DFT results

NaCuZnTe2 (#156); r²SCAN+rVV10; magnetization M: 0.00 μB per atom